[RPBE//rev-vdW-DF2] SiBr2* on Mo(110) (remark: the same calculation in rev-vdW-DF2 missed its lab check on binding energies; some starts fell apart, so it may be short-lived): adsorption free energy in the harmonic approximation at 200 °C and 10 Pa = -1.10 eV, adsorption free energy in the harmonic approximation at 300 °C and 10 Pa = -0.84 eV, adsorption free energy in the harmonic approximation at 400 °C and 10 Pa = -0.59 eV
[optB88-vdW//rev-vdW-DF2] Cl adatom on Ru(0001) (remark: the same calculation in rev-vdW-DF2 missed its lab check on binding energies): adsorption free energy in the harmonic approximation at 200 °C and 10 Pa = -2.92 eV, adsorption free energy in the harmonic approximation at 300 °C and 10 Pa = -2.71 eV, adsorption free energy in the harmonic approximation at 400 °C and 10 Pa = -2.50 eV
[rev-vdW-DF2] HCl* on Ni(111) (remark: this method missed its lab check on binding energies): adsorption free energy in the harmonic approximation at 200 °C and 10 Pa = 0.68 eV, adsorption free energy in the harmonic approximation at 300 °C and 10 Pa = 0.86 eV, adsorption free energy in the harmonic approximation at 400 °C and 10 Pa = 1.03 eV
[optB88-vdW//rev-vdW-DF2] Si-terminated MoSi2(10-11) slab (hexagonal bulk structure) with CH2CHCCH adsorbed (remark: the same calculation in rev-vdW-DF2 missed its lab check on binding energies): adsorption free energy in the harmonic approximation at 200 °C and 10 Pa = -1.83 eV, adsorption free energy in the harmonic approximation at 300 °C and 10 Pa = -1.51 eV, adsorption free energy in the harmonic approximation at 400 °C and 10 Pa = -1.19 eV